First-principles data

| Formula | Space group | Functional | Formation energy [eV per atom] |
|---|---|---|---|
| TaInB4 | Pmmm | MACE-MPA-0 (machine-learned potential) | 0.1 |